Calculations on the (10-10) surface of PdNi5 in P-62m (11.3 Å film) with DFT-PBEsol yield a work function φ of 4.63 eV.